{"compound": "CaMgCo2F8", "space_group": "Cmmm, #65", "method": "r2SCAN+U", "mean spins with what they induce (Co) [μB]": 3}
{"compound": "KYPaS4", "space_group": "Imma, #74", "method": "r2SCAN+rVV10", "site moments (Pa) [μB]": 0.93}
{"compound": "Tl2WF6", "space_group": "P2_1/c, #14", "method": "r2SCAN+U shifted to the HSE06 gap", "refractive index at 589 nm (along b)": 1.78, "refractive index at 589 nm (at 20° from c)": 1.79, "refractive index at 589 nm (at 48° from a)": 1.82}
{"compound": "NiSnTaO6", "space_group": "P4_2nm, #102", "method": "r2SCAN+U", "volume [Å³ per atom]": 11.2}
{"compound": "MgNiCu2", "space_group": "I4/mmm", "method": "DFT (r2SCAN)", "volume [Å³ per atom]": 12.5}
{"compound": "ZrPtCu4", "space_group": "F-43m", "method": "DFT (r2SCAN)", "wavelength (dip in reflectance) [nm]": 750, "reflectance (dip in reflectance) [%]": 28}
{"compound": "Nb3WMo", "space_group": "C2/m, #12", "method": "DFT (r2SCAN)", "resistivity times mean free path along worst axis [×10⁻¹⁶ Ω m²]": 8.90}
{"compound": "CaAg2Au", "space_group": "Cmcm", "method": "DFT (r2SCAN)", "states at the Fermi level per eV per atom of its element (Ca 3d)": 0.31, "states at the Fermi level per eV per atom of its element (Ag 4d)": 0.031, "states at the Fermi level per eV per atom of its element (Au 5d)": 0.049}
{"compound": "CaNiAs2", "space_group": "I-4m2", "method": "DFT (r2SCAN)", "electrons per atom (filled shells, Ni 3d)": 8.9, "band centre from the Fermi level (filled shells, Ni 3d) [eV]": -2.05, "electrons per atom (filled shells, As 4s)": 1.7, "band centre from the Fermi level (filled shells, As 4s) [eV]": -11.08, "electrons per atom (filled shells, As 4p)": 3.9, "band centre from the Fermi level (filled shells, As 4p) [eV]": -3.18}
{"compound": "Sr5Pu3O12", "space_group": "Amm2, #38", "method": "r2SCAN+U", "other spins edge below the valence band top [eV]": 1.74, "other spins edge above the conduction band bottom [eV]": 0.75}
{"compound": "Ti10VSb5", "space_group": "I422, #97", "method": "DFT (r2SCAN)", "nearest neighbours (Ti–Ti) [Å]": 2.64, "nearest neighbours (V–Sb) [Å]": 2.64, "nearest neighbours (Ti–V) [Å]": 2.73, "nearest neighbours (Ti–Sb) [Å]": 2.76}
{"compound": "Bi2CrSe4", "space_group": "C2/m", "method": "r2SCAN+rVV10", "volume [Å³ per atom]": 25.9}
{"compound": "GdScCl6", "space_group": "C2, #5", "method": "r2SCAN+rVV10", "hole mass (normal to the ab plane) [m_e]": 0.85, "hole mass (along a) [m_e]": 4.5, "hole mass (along b) [m_e]": 5.4}
{"compound": "SrPtGa4", "space_group": "Cmcm, #63", "method": "DFT (r2SCAN)", "plasma frequency [eV]": 4.62, "rms Fermi velocity [×10⁵ m/s]": 7.30, "resistivity times mean free path [×10⁻¹⁶ Ω m²]": 18.1, "lowest plasma frequency [eV]": 3.73, "highest plasma frequency [eV]": 5.48, "resistivity times mean free path along best axis [×10⁻¹⁶ Ω m²]": 13.1}
{"compound": "C16H15Cl2NO2S", "space_group": "P-1", "method": "r2SCAN+rVV10", "mean Bader charge (C) [e]": 0.03, "mean Bader charge (H) [e]": 0.07, "mean Bader charge (O) [e]": -1.38, "mean Bader charge (N) [e]": -1.29, "mean Bader charge (S) [e]": 3.03, "mean Bader charge (Cl) [e]": -0.22}
{"compound": "CaB4Se7", "space_group": "Pmn2_1, #31", "method": "DFT (r2SCAN)", "energy above hull [meV/atom]": 83, "cohesive energy [eV/atom]": 4.19, "density [g/cm³]": 4.58}
{"compound": "IrSCl", "space_group": "P3m1", "method": "r2SCAN+rVV10", "field gradient Vzz (S) [×10²¹ V/m²]": -11.5, "field gradient's asymmetry (S)": 0.00, "quadrupole coupling size (S) [MHz]": 19.4, "highest NQR line (S) [MHz]": 9.69, "field gradient Vzz (Cl) [×10²¹ V/m²]": 4.22, "field gradient's asymmetry (Cl)": 0.00}
{"compound": "Sr2Pd4Ga3Ge", "space_group": "P-4m2, #115", "method": "DFT (r2SCAN)", "unscreened plasma energy of free electrons [eV]": 4.65, "least unscreened plasma energy over polarisations [eV]": 3.17, "lowest plasmon [eV]": 11.83, "plasmonic quality −ε1/ε2 at 633 nm": 1.3, "sunlight absorbed by an opaque piece [%]": 28, "daylight through a 10 nm film [%]": 41}
{"compound": "Cu3B6O12·H2O", "space_group": "Fdd2, #43", "method": "DFT (r2SCAN)", "density [g/cm³]": 4.10}
{"compound": "Ba4GaO", "space_group": "P2_1/m, #11", "method": "DFT (r2SCAN)", "mean Bader charge (Ba) [e]": 0.91, "mean Bader charge (Ga) [e]": -2.15, "mean Bader charge (O) [e]": -1.49}
{"compound": "B2SeS2", "space_group": "I4_1md, #109", "method": "DFT (r2SCAN)", "field gradient Vzz (S) [×10²¹ V/m²]": -12.6, "field gradient's asymmetry (S)": 0.04, "quadrupole coupling size (S) [MHz]": 21.2, "highest NQR line (S) [MHz]": 10.6}
{"compound": "Ba4In2F", "space_group": "I4/mmm", "method": "DFT (r2SCAN)", "magnetic moment [μB per atom]": 0.00}
{"compound": "Ca2NiB10", "space_group": "Pbam, #55", "method": "DFT (r2SCAN)", "absorption of a small sphere in water (400 to 700 nm) [μm²/μm³]": 15, "absorption of a small sphere in water (700 to 1350 nm) [μm²/μm³]": 2.6}
{"compound": "HfNiSi", "space_group": "Pnma", "method": "DFT (r2SCAN)", "mean Bader charge (Hf) [e]": 1.59, "mean Bader charge (Ni) [e]": -0.65, "mean Bader charge (Si) [e]": -0.94}